Relaxed structures from a DFT study of Au at the Σ17 (530)[001] symmetric tilt grain boundary in bcc Mo

They can include metastable forms and reference structures, such as a clean host or a free molecule. Learned potentials proposed many of the starting structures, and made any amorphous part.

A slab (1 Au and 144 Mo atoms), relaxed in r2SCAN with the first 24 atoms held:
145
Lattice="9.4523 0 0 4.7262 9.186 0 0 0 38.2" pbc="T T F"
Mo 6.023 6.921 17.161
Mo 9.173 6.921 17.161
Mo 12.324 6.921 17.161
Mo 4.504 4.785 17.497
Mo 7.655 4.785 17.497
Mo 10.805 4.785 17.497
Mo 2.467 2.535 18.453
Mo 5.617 2.535 18.453
Mo 8.768 2.535 18.453
Mo 0.922 0.34 18.576
Mo 4.073 0.34 18.576
Mo 7.224 0.34 18.576
Mo 3.309 4.919 19.626
Mo 6.46 4.919 19.626
Mo 9.611 4.919 19.626
Mo 4.865 7.111 19.786
Mo 8.016 7.111 19.786
Mo 11.166 7.111 19.786
Mo 2.136 0.156 20.697
Mo 5.287 0.156 20.697
Mo 8.438 0.156 20.697
Mo 3.657 2.296 21.05
Mo 6.808 2.296 21.05
Mo 9.958 2.296 21.05
Mo 4.354 4.059 6.493
Mo 7.505 4.059 6.493
Mo 10.655 4.059 6.493
Mo 2.773 2.102 6.913
Mo 5.924 2.102 6.913
Mo 9.075 2.102 6.913
Mo 5.922 9.108 7.471
Mo 9.073 9.108 7.471
Mo 12.224 9.108 7.471
Mo 4.345 6.979 7.935
Mo 7.496 6.98 7.935
Mo 10.647 6.98 7.935
Mo 2.772 4.779 8.416
Mo 5.923 4.779 8.416
Mo 9.074 4.779 8.416
Mo 4.349 2.587 9.037
Mo 7.499 2.587 9.037
Mo 10.65 2.587 9.037
Mo 2.77 0.434 9.54
Mo 5.921 0.434 9.54
Mo 9.071 0.434 9.54
Mo 5.922 7.448 10.056
Mo 9.073 7.448 10.056
Mo 12.224 7.448 10.056
Mo 4.35 5.302 10.603
Mo 7.501 5.302 10.603
Mo 10.652 5.302 10.603
Mo 2.771 3.145 11.171
Mo 5.922 3.145 11.171
Mo 9.072 3.145 11.171
Mo 1.195 0.975 11.714
Mo 4.346 0.975 11.714
Mo 7.497 0.975 11.714
Mo 4.346 8.01 12.23
Mo 7.497 8.01 12.23
Mo 10.648 8.01 12.23
Mo 5.926 5.857 12.777
Mo 9.076 5.857 12.777
Mo 12.227 5.857 12.777
Mo 4.348 3.685 13.319
Mo 7.499 3.685 13.319
Mo 10.65 3.685 13.319
Mo 2.765 1.53 13.872
Mo 5.916 1.53 13.872
Mo 9.067 1.53 13.872
Mo 5.919 8.549 14.402
Mo 9.069 8.549 14.402
Mo 12.22 8.549 14.403
Mo 4.373 6.406 14.928
Mo 7.524 6.406 14.928
Mo 10.674 6.406 14.928
Mo 2.802 4.208 15.452
Mo 5.952 4.208 15.452
Mo 9.103 4.208 15.452
Mo 1.131 2.083 16.062
Mo 4.282 2.083 16.062
Mo 7.432 2.083 16.062
Mo 7.426 9.075 16.515
Mo 10.577 9.075 16.515
Mo 13.727 9.075 16.515
Mo 5.073 4.442 21.68
Mo 8.224 4.442 21.68
Mo 11.374 4.442 21.681
Mo 3.503 6.641 22.148
Mo 6.653 6.64 22.148
Mo 9.804 6.64 22.146
Mo 5.165 8.768 22.747
Mo 8.315 8.765 22.745
Mo 11.466 8.766 22.745
Mo 2.01 1.774 23.276
Mo 5.16 1.774 23.276
Mo 8.312 1.774 23.276
Mo 3.56 3.92 23.799
Mo 6.711 3.919 23.799
Mo 9.861 3.918 23.799
Mo 5.132 6.086 24.33
Mo 8.283 6.083 24.331
Mo 11.434 6.084 24.331
Mo 6.714 8.241 24.886
Mo 9.865 8.238 24.883
Mo 13.017 8.24 24.887
Mo 3.565 1.224 25.421
Mo 6.716 1.223 25.422
Mo 9.867 1.226 25.43
Mo 1.984 3.378 25.971
Mo 5.138 3.382 25.969
Mo 8.29 3.379 25.972
Mo 3.56 5.533 26.491
Mo 6.712 5.534 26.491
Mo 9.862 5.525 26.491
Mo 5.136 7.701 27.039
Mo 8.286 7.698 27.034
Mo 11.439 7.696 27.034
Mo 1.992 0.671 27.603
Mo 5.141 0.665 27.591
Mo 8.289 0.67 27.601
Mo 3.569 2.819 28.128
Mo 6.706 2.82 28.131
Mo 9.863 2.82 28.162
Mo 5.134 4.996 28.666
Mo 8.286 4.986 28.665
Mo 11.437 4.985 28.665
Mo 6.717 7.147 29.176
Mo 9.866 7.122 29.168
Mo 13.013 7.146 29.176
Mo 0.411 0.129 29.774
Mo 3.567 0.141 29.791
Mo 6.707 0.138 29.788
Mo 5.136 2.339 30.241
Mo 2.058 2.367 30.261
Mo 8.218 2.365 30.261
Mo 3.566 4.476 30.731
Mo 6.708 4.477 30.73
Mo 9.86 4.446 30.792
Mo 8.304 6.627 31.29
Mo 11.428 6.627 31.289
Mo 5.142 6.684 31.308
Mo 6.731 8.611 31.745
Mo 9.867 8.597 31.715
Mo 13.001 8.617 31.739
Au 9.872 1.722 32.336

A slab (1 Au and 143 Mo atoms), relaxed in r2SCAN with the first 24 atoms held:
144
Lattice="9.4523 0 0 4.7262 9.186 0 0 0 38.2" pbc="T T F"
Mo 6.023 6.921 17.161
Mo 9.173 6.921 17.161
Mo 12.324 6.921 17.161
Mo 4.504 4.785 17.497
Mo 7.655 4.785 17.497
Mo 10.805 4.785 17.497
Mo 2.467 2.535 18.453
Mo 5.617 2.535 18.453
Mo 8.768 2.535 18.453
Mo 0.922 0.34 18.576
Mo 4.073 0.34 18.576
Mo 7.224 0.34 18.576
Mo 3.309 4.919 19.626
Mo 6.46 4.919 19.626
Mo 9.611 4.919 19.626
Mo 4.865 7.111 19.786
Mo 8.016 7.111 19.786
Mo 11.166 7.111 19.786
Mo 2.136 0.156 20.697
Mo 5.287 0.156 20.697
Mo 8.438 0.156 20.697
Mo 3.657 2.296 21.05
Mo 6.808 2.296 21.05
Mo 9.958 2.296 21.05
Mo 4.354 4.058 6.493
Mo 7.505 4.057 6.493
Mo 10.655 4.057 6.493
Mo 2.773 2.1 6.913
Mo 5.924 2.1 6.913
Mo 9.075 2.1 6.913
Mo 5.923 9.107 7.472
Mo 9.073 9.107 7.472
Mo 12.224 9.106 7.472
Mo 4.345 6.978 7.935
Mo 7.496 6.978 7.935
Mo 10.647 6.978 7.935
Mo 2.772 4.777 8.416
Mo 5.923 4.777 8.416
Mo 9.074 4.777 8.416
Mo 4.349 2.585 9.037
Mo 7.5 2.585 9.037
Mo 10.65 2.585 9.037
Mo 2.77 0.432 9.54
Mo 5.921 0.432 9.54
Mo 9.071 0.432 9.54
Mo 5.922 7.447 10.056
Mo 9.073 7.447 10.056
Mo 12.224 7.447 10.056
Mo 4.35 5.301 10.603
Mo 7.501 5.301 10.603
Mo 10.652 5.301 10.603
Mo 2.771 3.143 11.171
Mo 5.922 3.144 11.171
Mo 9.072 3.143 11.171
Mo 1.195 0.974 11.715
Mo 4.346 0.974 11.715
Mo 7.497 0.974 11.715
Mo 4.346 8.009 12.23
Mo 7.497 8.009 12.23
Mo 10.647 8.009 12.23
Mo 5.926 5.856 12.777
Mo 9.076 5.856 12.777
Mo 12.227 5.856 12.777
Mo 4.348 3.684 13.319
Mo 7.499 3.684 13.319
Mo 10.65 3.684 13.319
Mo 2.766 1.529 13.872
Mo 5.916 1.529 13.872
Mo 9.067 1.529 13.872
Mo 5.919 8.548 14.403
Mo 9.07 8.548 14.403
Mo 12.22 8.548 14.402
Mo 4.373 6.405 14.928
Mo 7.524 6.406 14.927
Mo 10.674 6.406 14.927
Mo 2.802 4.208 15.453
Mo 5.952 4.208 15.453
Mo 9.103 4.208 15.453
Mo 1.131 2.083 16.062
Mo 4.282 2.083 16.062
Mo 7.433 2.083 16.062
Mo 7.426 9.074 16.515
Mo 10.576 9.075 16.515
Mo 13.727 9.074 16.515
Mo 5.072 4.441 21.678
Mo 8.224 4.441 21.679
Mo 11.374 4.441 21.679
Mo 9.806 6.64 22.145
Mo 3.503 6.639 22.151
Mo 6.655 6.64 22.151
Mo 5.164 8.762 22.742
Mo 8.315 8.767 22.747
Mo 11.467 8.768 22.746
Mo 2.011 1.772 23.276
Mo 5.163 1.773 23.277
Mo 8.317 1.773 23.278
Mo 3.561 3.914 23.8
Mo 6.713 3.915 23.8
Mo 9.863 3.922 23.797
Mo 5.133 6.082 24.329
Mo 8.285 6.082 24.329
Mo 11.434 6.083 24.33
Mo 6.716 8.241 24.888
Mo 9.867 8.235 24.881
Mo 13.018 8.24 24.887
Mo 3.571 1.221 25.434
Mo 6.717 1.222 25.433
Mo 9.87 1.227 25.418
Mo 1.989 3.376 25.966
Mo 5.138 3.377 25.972
Mo 8.289 3.377 25.97
Mo 3.566 5.525 26.486
Mo 6.713 5.525 26.485
Mo 9.865 5.534 26.503
Mo 5.138 7.697 27.036
Mo 8.293 7.694 27.034
Mo 11.438 7.697 27.038
Mo 1.987 0.669 27.594
Mo 5.144 0.662 27.585
Mo 8.299 0.666 27.592
Mo 9.866 2.816 28.143
Mo 3.568 2.82 28.154
Mo 6.709 2.819 28.154
Mo 11.44 4.984 28.649
Mo 5.137 4.974 28.669
Mo 8.287 4.985 28.651
Mo 6.713 7.13 29.175
Mo 13.022 7.132 29.175
Mo 9.867 7.161 29.199
Mo 3.538 0.157 29.741
Mo 0.415 0.141 29.816
Mo 6.746 0.163 29.751
Mo 5.138 2.276 30.271
Mo 1.975 2.385 30.256
Mo 8.312 2.377 30.252
Mo 9.862 4.464 30.749
Mo 3.572 4.481 30.756
Mo 6.709 4.484 30.756
Mo 8.259 6.593 31.228
Mo 11.478 6.596 31.219
Mo 5.143 6.657 31.261
Mo 6.77 8.648 31.7
Mo 12.971 8.66 31.7
Au 9.866 8.839 31.96

A slab (1 Au and 143 Mo atoms), relaxed in r2SCAN with the first 24 atoms held:
144
Lattice="9.4523 0 0 4.7262 9.186 0 0 0 38.2" pbc="T T F"
Mo 6.023 6.921 17.161
Mo 9.173 6.921 17.161
Mo 12.324 6.921 17.161
Mo 4.504 4.785 17.497
Mo 7.655 4.785 17.497
Mo 10.805 4.785 17.497
Mo 2.467 2.535 18.453
Mo 5.617 2.535 18.453
Mo 8.768 2.535 18.453
Mo 0.922 0.34 18.576
Mo 4.073 0.34 18.576
Mo 7.224 0.34 18.576
Mo 3.309 4.919 19.626
Mo 6.46 4.919 19.626
Mo 9.611 4.919 19.626
Mo 4.865 7.111 19.786
Mo 8.016 7.111 19.786
Mo 11.166 7.111 19.786
Mo 2.136 0.156 20.697
Mo 5.287 0.156 20.697
Mo 8.438 0.156 20.697
Mo 3.657 2.296 21.05
Mo 6.808 2.296 21.05
Mo 9.958 2.296 21.05
Mo 4.354 4.058 6.493
Mo 7.505 4.057 6.493
Mo 10.655 4.058 6.493
Mo 2.774 2.1 6.912
Mo 5.924 2.1 6.912
Mo 9.075 2.1 6.912
Mo 5.923 9.107 7.471
Mo 9.073 9.107 7.471
Mo 12.224 9.107 7.471
Mo 4.345 6.978 7.934
Mo 7.496 6.979 7.934
Mo 10.647 6.978 7.934
Mo 2.772 4.778 8.415
Mo 5.923 4.778 8.415
Mo 9.074 4.778 8.415
Mo 4.348 2.586 9.036
Mo 7.499 2.586 9.036
Mo 10.65 2.586 9.036
Mo 2.77 0.432 9.539
Mo 5.921 0.432 9.539
Mo 9.071 0.432 9.539
Mo 5.922 7.447 10.055
Mo 9.073 7.447 10.055
Mo 12.224 7.447 10.055
Mo 4.351 5.301 10.603
Mo 7.501 5.301 10.603
Mo 10.652 5.301 10.603
Mo 2.771 3.144 11.17
Mo 5.922 3.144 11.17
Mo 9.073 3.144 11.171
Mo 1.195 0.974 11.714
Mo 4.346 0.974 11.714
Mo 7.497 0.974 11.714
Mo 4.346 8.009 12.229
Mo 7.497 8.009 12.229
Mo 10.648 8.009 12.229
Mo 5.926 5.857 12.776
Mo 9.077 5.857 12.776
Mo 12.227 5.856 12.777
Mo 4.348 3.685 13.319
Mo 7.499 3.685 13.319
Mo 10.65 3.685 13.319
Mo 2.765 1.529 13.871
Mo 5.916 1.529 13.871
Mo 9.067 1.53 13.872
Mo 5.919 8.549 14.403
Mo 9.07 8.549 14.402
Mo 12.22 8.548 14.402
Mo 4.373 6.406 14.927
Mo 7.524 6.406 14.928
Mo 10.674 6.406 14.927
Mo 2.802 4.208 15.452
Mo 5.953 4.208 15.453
Mo 9.104 4.209 15.452
Mo 1.131 2.083 16.062
Mo 4.282 2.083 16.062
Mo 7.432 2.083 16.062
Mo 7.426 9.075 16.515
Mo 10.577 9.075 16.515
Mo 13.727 9.075 16.515
Mo 5.073 4.44 21.677
Mo 8.224 4.443 21.683
Mo 11.376 4.444 21.683
Mo 3.504 6.641 22.148
Mo 6.651 6.639 22.147
Mo 9.803 6.64 22.149
Mo 5.163 8.772 22.747
Mo 8.313 8.765 22.746
Mo 11.466 8.765 22.747
Mo 2.011 1.776 23.279
Mo 5.162 1.775 23.273
Mo 8.312 1.775 23.279
Mo 3.561 3.922 23.803
Mo 6.71 3.921 23.802
Mo 9.862 3.917 23.799
Mo 5.133 6.086 24.321
Mo 8.284 6.083 24.338
Mo 11.431 6.082 24.338
Mo 6.715 8.234 24.88
Mo 9.865 8.242 24.885
Mo 13.017 8.235 24.881
Mo 3.567 1.228 25.421
Mo 6.716 1.228 25.422
Mo 9.867 1.23 25.437
Mo 1.982 3.382 25.977
Mo 5.138 3.384 25.974
Mo 8.293 3.382 25.976
Mo 3.562 5.533 26.494
Mo 6.709 5.532 26.494
Mo 9.864 5.525 26.488
Mo 5.137 7.693 27.032
Mo 8.29 7.702 27.034
Mo 11.438 7.701 27.032
Mo 1.992 0.667 27.573
Mo 5.139 0.67 27.596
Mo 8.288 0.667 27.573
Mo 3.557 2.817 28.146
Mo 6.718 2.817 28.144
Mo 9.864 2.837 28.173
Mo 8.274 4.995 28.649
Mo 5.136 4.991 28.69
Mo 11.451 4.998 28.651
Mo 9.865 7.124 29.175
Mo 6.716 7.159 29.176
Mo 13.014 7.16 29.177
Mo 0.413 0.142 29.771
Mo 3.568 0.164 29.757
Mo 6.703 0.165 29.755
Mo 2.049 2.264 30.217
Mo 8.224 2.254 30.226
Mo 5.134 2.391 30.255
Mo 3.529 4.474 30.728
Mo 6.746 4.467 30.725
Au 9.863 4.452 30.964
Mo 5.141 6.664 31.297
Mo 8.266 6.779 31.321
Mo 11.466 6.784 31.325
Mo 9.866 8.67 31.714
Mo 6.685 8.606 31.756
Mo 13.051 8.613 31.751
